Computed values

Formula  Symmetry  Case  Theory  Result
CsAlAsH  P3m1  +1.6% biaxial strain in the (0001) plane  LDA  volume 23.7 Å³ per atom
Zr2GePTe2  P-4m2, no. 115  -  r2SCAN+D3(BJ)  formation energy -1.02 eV per atom